{"formula": "AsO2", "case": "Br substituting for O (site 1 of 3) in a sheet, 1 in 16", "xc": "hybrid DFT (HSE06)", "remark": "doubtful", "ionization energy [eV]": 7.2}
{"formula": "SrAg2Te2", "sg": "I4/mmm", "case": "neutral Te vacancy defect, 25-atom cell, from the pure elements", "xc": "hybrid DFT (HSE06)", "remark": "doubtful: it includes the strain energy of another functional's geometry", "E_f [eV]": 2.0}
{"formula": "TiPt2Cu(100)", "sg": "I4/mmm", "case": "3.9 Å film", "xc": "MACE-MPA-0 (machine-learned potential)", "surface energy per unit area [J m⁻²]": 1.9}
{"formula": "CoTeBr", "sg": "Cm", "case": "neutral Te vacancy defect, 36-atom cell", "xc": "MS1", "calculated largest energy gap near the Fermi level [eV]": 0.671, "calculated energy gap between occupied and unoccupied states [eV]": 0.098}
{"formula": "Zn3HgS2Se2", "sg": "C2", "xc": "DFT (r2SCAN)", "remark": "doubtful: it includes the strain energy of another functional's geometry", "enthalpy of formation [eV/atom]": -0.8}
{"formula": "Mn3Co2Pt3Ni4", "sg": "P4mm", "xc": "DFT (r2SCAN)", "mean density of states in a window of roughly ±0.4 eV centred on EF [states/eV per atom]": 0.592, "spin polarisation near the Fermi level [%]": -37.14, "maximum local spin moment [μB]": 3.959}
{"formula": "Cu2Ga2SeTe3", "sg": "C2", "case": "Pb substituting for Ga, 1 in 8", "xc": "MS-B86bl", "remark": "doubtful: it includes the strain energy of another functional's geometry", "substitution energy E_sub [eV]": 1.1}
{"formula": "Ca6Ir6AlGa2", "sg": "Immm", "xc": "MS1", "remark": "doubtful: it includes the strain energy of another functional's geometry", "Ca2Ir2Ga–Ca2Ir2Al mixing energy (Immm endmembers as reference) [meV/atom]": -0.243}
{"formula": "GaSe", "case": "neutral Se-on-Ga antisite defect in a sheet, 36-atom cell, Ga-rich", "xc": "PET-OMat-S (machine-learned potential)", "E_f [eV]": 3.9}
{"formula": "Ba3Sr3Sn2PbGe3", "sg": "C2", "xc": "DFT (PBEsol)", "cell volume per atom [A^3/atom]": 33}
{"formula": "Cu4Ge2S2TeSe3", "sg": "P1", "xc": "DFT-LDA", "remark": "doubtful: it includes the strain energy of another functional's geometry", "Cu2GeSSe2–Cu2GeSTe2 mixing energy (Imm2 endmembers as reference) [meV/atom]": 7.505}
{"formula": "CoPdNi2", "sg": "P-6m2", "xc": "hybrid DFT (HSE06)", "net magnetization [μB per atom]": 1.0}